{"compound": "8H-SiC", "system": "-2.4% biaxial strain in the (11-20) plane", "method": "GFN1-xTB (tight binding)", "direction-averaged hole mass mh (harmonic mean) [m_e]": 0.852, "elastic strain energy [meV/atom]": 18.85, "mean in-plane stress (negative in compression) [GPa]": -11.40, "experimental value": "SiC (6H, P63mc): hole mass 1 m_e (p-type, Hall measurements)"}
{"compound": "In2S3", "space_group": "R-3c", "method": "DFT (LDA)", "remark": "doubtful: the gap is so narrow that the bands may be inverted", "direction-averaged hole mass mh (harmonic mean) [m_e]": 0.666}
{"compound": "In₂Ga₃Al₂P₇ (indium gallium aluminum phosphide)", "space_group": "#160", "system": "+1.5% uniaxial strain along [1-100], other dimensions held", "method": "DFT (r2SCAN)", "direction-averaged hole mass mh (harmonic mean) [m_e]": 0.317, "elastic strain energy [meV/atom]": 2.211, "axial stress under uniaxial loading (tensile positive) [GPa]": 2.214}
{"compound": "C8H8OS2", "space_group": "P-1", "system": "+1% biaxial strain in the (001) plane", "method": "r2SCAN+D3(BJ)-ATM", "direction-averaged hole mass mh (harmonic mean) [m_e]": 4.417, "elastic strain energy [meV/atom]": 0.113, "mean in-plane stress (negative in compression) [GPa]": 0.246}
{"compound": "BaGa2Se4", "space_group": "Cccm", "system": "+1.5% biaxial strain in the (010) plane", "method": "DFT (LDA)", "direction-averaged hole mass mh (harmonic mean) [m_e]": 0.557}
{"compound": "C₅FeSe₅", "space_group": "#15", "system": "+2% biaxial strain in the (100) plane, other dimensions held", "method": "DFT (LDA)", "direction-averaged hole mass mh (harmonic mean) [m_e]": 1.210}
{"compound": "Ca₂BiSbO₆", "space_group": "#12", "method": "DFT-PBEsol", "remark": "doubtful", "direction-averaged hole mass mh (harmonic mean) [m_e]": 1.278}
{"compound": "LiZrRhGe", "space_group": "F-43m", "method": "vdW-DF-C09", "direction-averaged hole mass mh (harmonic mean) [m_e]": 0.928, "G_Hill [GPa]": 70.43, "aggregate Young's modulus Y (VRH) [GPa]": 181.9, "elastic stiffness constant C11 [GPa]": 199.1, "elastic stiffness constant C12 [GPa]": 118.7}